| compound | space group | system | functional | energy relative to the unstrained cell [meV/atom] | mean in-plane stress, positive in tension [GPa] |
|---|---|---|---|---|---|
| beta-InSe | P63/mmc | +1% biaxial strain in the (0001) plane | r²SCAN+D4 | 1.421 | 0.798 |
| Ga3Al2AsNP3 | C2221, #20 | +1.5% (001) biaxial strain, out-of-plane dimension fixed | DFT-r2SCAN | 5.868 | 3.249 |